Computed values

SrNb2Pt2 [I4/mmm]
functional: PBEsol
lowest zone-centre optic mode frequency (negative when imaginary): 55.13 1/cm

GeGaAsSe [P3m1]
functional: PET-OMAD-S+D3(BJ) (machine-learned potential)
bulk elastic modulus: 42 GPa